DFT results

1. V_O defect in amorphous InGaZnO4 generated with a cooling rate of 270 K/ps, 168-atom supercell, sample 8, E_F at the CBM, referenced to ½O2: HISS (remark: a learned potential made the glass; not checked against measurements; corrected for the glass's own relaxation) E_f + E_m (lowest formation energy, long-range migration barrier), q = +2 4.51 eV